Computed values

| formula | symmetry | case | method | remark | result |
|---|---|---|---|---|---|
| monoclinic Sr₂SiF₈ | C2/m, no. 12 | uniaxial [001] strain of +1% | PBEsol | - | lowest q = 0 optical phonon frequency ν_opt (minus sign if imaginary) 77.92 cm⁻¹ |
| CaSnO2S | P4mm | - | HSE06 | doubtful: it includes the strain energy of another functional's geometry | ΔHf -1.95 eV/atom |
| hexagonal CuAl | P6/mmm, no. 191 | at the lattice parameters of NiAl | MACE-MPA-0 (machine-learned potential) | - | lowest q = 0 optical phonon frequency ν_opt (minus sign if imaginary) -53.68 cm⁻¹ |
| IrPdO2 | R-3m | - | PBEsol | - | ΔHf -0.38 eV/atom |
| NaAgF2 | P63/mmc | - | PBEsol+D3(BJ) | - | volume 12.7 A^3/atom |
| tetragonal Cs₂SrF₄ | I4/mmm, no. 139 | - | HSE06 | - | lowest q = 0 optical phonon frequency ν_opt (minus sign if imaginary) 28.16 cm⁻¹ |
| monoclinic TiSnPt₂S₇Te | Cm, no. 8 | - | r2SCAN | - | conduction-band effective mass 0.38 m_e |
| triclinic Hf₃ZrO₈ | P1, no. 1 | - | r²SCAN+D3(BJ) | doubtful | hole eff. mass (directional harmonic avg.) 2.697 m_e |
| orthorhombic Ba₂CuAgGe₆ | Amm2, no. 38 | - | PBEsol | without LO-TO splitting | highest Γ-point phonon frequency 209 cm⁻¹ |
| cubic Ru₃Pt | Pm3̄m, no. 221 | - | PBEsol | - | electronic density of states near the Fermi level (within about 0.2 eV) 0.992 states/eV per atom; average Fermi velocity 6.145 10⁵ m/s |
| cubic Au₃Ge | Pm3̄m, no. 221 | - | PBEsol | - | bulk modulus B0 137 GPa |
| tetragonal Cs₂GaCl₅ | I4mm, no. 107 | - | PET-OMAD-S (machine-learned potential) | - | G_VRH 4.97 GPa; VRH-averaged elastic modulus E 12.94 GPa; stiffness matrix element C11 15.75 GPa; stiffness matrix element C12 6.65 GPa; stiffness matrix element C13 9.03 GPa; stiffness matrix element C33 17.31 GPa |
| tetragonal LaPtIrP₂ | I4̄m2, no. 119 | - | SCAN+rVV10 | - | volume 17.5 A^3/atom |
| cubic LaYCu₄ | F4̄3m, no. 216 | - | PBEsol | - | calculated density 7.827 g/cm^3; average distance from each atom to its closest neighbor 2.755 Å; unit cell dimension a 7.423 Å; avg. NN distance at the Cu site (6 neighbors) 2.624 Å |
| monoclinic Na₂CdSiS₃Te | Cm, no. 8 | - | PET-MAD-S 1.6 (machine-learned potential) | - | ΔHf -0.94 eV/atom |
| cubic Na₇LiO₄ | P4̄3m, no. 215 | - | mBJ | - | conduction-band effective mass 0.56 m_e |
| trigonal Cu₂TiP₂ | P3̄m1, no. 164 | - | PBEsol | - | calculated bandgap 0.00 eV |
| Zr2InN | P63/mmc | +0.75% uniaxial strain along [0001] | PBEsol | - | electronic density of states near the Fermi level (within about 0.2 eV) 0.400 states/eV per atom; energy difference ΔE with respect to the unstrained lattice 0.473 meV atom⁻¹; uniaxial stress (+ tensile, − compressive) 1.305 GPa |
| trigonal HfTaSe₂Te₂ | P3̄m1, no. 164 | - | r²SCAN+rVV10 | - | volume 26.2 A^3/atom |
| cubic BaSrLuBiO₆ | F4̄3m, no. 216 | - | LDA | doubtful | hole eff. mass (directional harmonic avg.) 0.879 m_e |
| orthorhombic HfNbWAl₉ | Fmm2, no. 42 | - | PET-OMAD-S (machine-learned potential) | - | lowest q = 0 optical phonon frequency ν_opt (minus sign if imaginary) 66.12 cm⁻¹ |
| Ga2BP3 | Imm2 | - | optB88-vdW | - | volume 17.4 A^3/atom |
| trigonal La₂YO₃ | P3̄m1, no. 164 | - | GAM | - | lowest q = 0 optical phonon frequency ν_opt (minus sign if imaginary) 93.52 cm⁻¹ |
| monoclinic CaMnBr₆ | C2, no. 5 | - | DD-r²SCANH | - | net magnetization 0.38 μ_B/atom |